Simulation summary

r2SCAN meta-GGA predicts that Mo4Zn3Al8Si (P4/mmm, No. 123) has a volume per atom of 14.6 A^3/atom. r²SCAN+D4 gives a neutral N vacancy in PtTh2N2 (P-3m1, No. 164) (nitrogen-rich environment) a formation enthalpy of 2.03 eV.